Within r²SCAN+rVV10, a-Al0.74Hf0.26O1.63 (remark: a learned potential made the glass; this method failed its lab check; its conductivities tend to be low) is found to have a Allen-Feldman thermal conductivity at 300 K of 1.09 W/(m K) and a thermal diffusivity at 300 K of 0.435 mm²/s.
amorphous aluminum silicon oxynitride (Al0.85Si0.15O0.63N0.63) was studied in r²SCAN+rVV10 (remark: a learned potential made the glass; this method failed its lab check; its conductivities tend to be low), where its Allen-Feldman thermal conductivity at 300 K equals 1.50 W/(m K) and its thermal diffusivity at 300 K equals 0.635 mm²/s.
a-InGaZnOx (In:Ga:Zn = 47:37:16) was studied in r²SCAN+rVV10 (remark: a learned potential made the glass; this method failed its lab check; its conductivities tend to be low), where its Allen-Feldman thermal conductivity at 300 K equals 0.775 W/(m K) and its thermal diffusivity at 300 K equals 0.306 mm²/s.
Within r²SCAN+rVV10, amorphous silicon yttrium oxynitride (Si0.61Y0.39O1.078N0.484) (remark: a learned potential made the glass; this method failed its lab check; its conductivities tend to be low) is found to have a Allen-Feldman thermal conductivity at 300 K of 0.774 W/(m K) and a thermal diffusivity at 300 K of 0.372 mm²/s.
a-Sn0.8In0.12W0.08O2.02 was studied in r²SCAN+rVV10 (remark: a learned potential made the glass; this method failed its lab check; its conductivities tend to be low), where its Allen-Feldman thermal conductivity at 300 K equals 0.772 W/(m K) and its thermal diffusivity at 300 K equals 0.319 mm²/s.
Within r²SCAN+rVV10, amorphous B49C24H17N10 at 2.634 g/cm³ (remark: a learned potential made the glass; the glass is under strong stress; this method failed its lab check; its conductivities tend to be low) is found to have a Allen-Feldman thermal conductivity at 300 K of 1.77 W/(m K) and a thermal diffusivity at 300 K of 0.703 mm²/s.
Within r²SCAN+rVV10, amorphous Al62P25Na13 oxide (remark: a learned potential made the glass; this method failed its lab check; its conductivities tend to be low) is found to have a Allen-Feldman thermal conductivity at 300 K of 0.950 W/(m K) and a thermal diffusivity at 300 K of 0.450 mm²/s.
Within r²SCAN+rVV10, a-In0.85Ge0.15O1.57 (remark: a learned potential made the glass; this method failed its lab check; its conductivities tend to be low) is found to have a Allen-Feldman thermal conductivity at 300 K of 0.740 W/(m K) and a thermal diffusivity at 300 K of 0.302 mm²/s.
amorphous silicon-carbon-nitrogen-hydrogen (65 at.% Si, 6 at.% C, 7 at.% N and 22 at.% H, mass density 2.010 g cm⁻³) was studied in r²SCAN+rVV10 (remark: a learned potential made the glass; the alloy has partly unmixed; this method failed its lab check; its conductivities tend to be low), where its Allen-Feldman thermal conductivity at 300 K equals 0.528 W/(m K) and its thermal diffusivity at 300 K equals 0.323 mm²/s.
a-Sn0.8Zr0.14Ge0.06Ox was studied in r²SCAN+rVV10 (remark: a learned potential made the glass; this method failed its lab check; its conductivities tend to be low), where its Allen-Feldman thermal conductivity at 300 K equals 0.839 W/(m K) and its thermal diffusivity at 300 K equals 0.341 mm²/s.
a-Hf0.48Al0.25La0.16Ti0.11O1.79 was studied in r²SCAN+rVV10 (remark: a learned potential made the glass; this method failed its lab check; its conductivities tend to be low), where its Allen-Feldman thermal conductivity at 300 K equals 0.786 W/(m K) and its thermal diffusivity at 300 K equals 0.328 mm²/s.
a-S0.73Ge0.17Ag0.1 was studied in r²SCAN+rVV10 (remark: a learned potential made the glass; this method failed its lab check; its conductivities tend to be low), where its Allen-Feldman thermal conductivity at 300 K equals 0.197 W/(m K) and its thermal diffusivity at 300 K equals 0.131 mm²/s.
Within r²SCAN+rVV10, a-Sn0.31In0.3Ga0.22W0.17O1.91 (remark: a learned potential made the glass; this method failed its lab check; its conductivities tend to be low) is found to have a Allen-Feldman thermal conductivity at 300 K of 0.688 W/(m K) and a thermal diffusivity at 300 K of 0.292 mm²/s.
a-Zr0.5Al0.28Hf0.16Nb0.06O1.89 was studied in r²SCAN+rVV10 (remark: a learned potential made the glass; this method failed its lab check; its conductivities tend to be low), where its Allen-Feldman thermal conductivity at 300 K equals 1.03 W/(m K) and its thermal diffusivity at 300 K equals 0.404 mm²/s.
a-SiB (atomic ratio Si:B = 60:40, mass density 1.956 g cm⁻³) was studied in r²SCAN+rVV10 (remark: a learned potential made the glass; this method failed its lab check; its conductivities tend to be low), where its Allen-Feldman thermal conductivity at 300 K equals 0.623 W/(m K) and its thermal diffusivity at 300 K equals 0.373 mm²/s.
a-Se0.54Ge0.38S0.08 was studied in r²SCAN+rVV10 (remark: a learned potential made the glass; this method failed its lab check; its conductivities tend to be low), where its Allen-Feldman thermal conductivity at 300 K equals 0.178 W/(m K) and its thermal diffusivity at 300 K equals 0.131 mm²/s.